Simulation summary

MgCuSn (space group F-43m), (331) surface, slab: large by RPBE -> DFT (RPBE) adsorption energy for S* -1.62 eV
(0001)-oriented Nd$_{5}$Se$_{4}$ surface (space group R$\bar{3}$m, No. 166), slab: large by RPBE -> DFT (RPBE) adsorption energy for S* -3.62 eV
(1 1 0)-oriented Lu$_{2}$NiAg surface (space group P4/mmm, No. 123), slab: large by RPBE -> DFT (RPBE) adsorption energy for S* -2.67 eV
(3 1 0)-oriented AgAu$_{2}$InSb$_{2}$ surface (space group Cmcm, No. 63) by RPBE (remark: relaxed again to a volume 8% larger than its try's) -> DFT (RPBE) adsorption energy for S* -0.09 eV
TiIrSi (space group Pnma, No. 62) by RPBE (remark: −2.44 eV on another face) -> DFT (RPBE) adsorption energy for S* -1.95 eV
tetragonal diplatinum silicide by RPBE -> DFT (RPBE) adsorption energy for S* -0.30 eV
(0 0 1)-oriented PrPdHg$_{5}$ surface (space group P4/mmm, No. 123) by RPBE (remark: relaxed again to a volume 8% larger than its try's) -> DFT (RPBE) adsorption energy for S* -0.02 eV, DFT-RPBE SH adsorption energy -0.28 eV, ΔE_S* − ΔE_SH* from RPBE 0.26 eV
(0 0 1)-oriented Zr$_{3}$Co surface (space group Cmcm, No. 63), slab: large by RPBE -> DFT (RPBE) adsorption energy for S* -3.061 eV
(1 0 0)-oriented Ag$_{2}$AuInBi$_{2}$ surface (space group Cmcm, No. 63) by RPBE (remark: relaxed again to a volume 9% larger than its try's) -> DFT (RPBE) adsorption energy for S* -0.44 eV
SrCu3Ru4O12 (space group Im-3), (100) surface, slab: large by RPBE -> DFT (RPBE) adsorption energy for S* 0.13 eV